Zn6SSe2Te3 in P3m1, #156
functional: GGA-PBEsol
elastic constant C13: 33.36 GPa
elastic constant C33: 113.3 GPa
elastic constant C44: 21.24 GPa
Poisson's ratio (Hill average): 0.305
longitudinal speed of sound in a polycrystal: 4.099 km/s
transverse speed of sound in a polycrystal: 2.171 km/s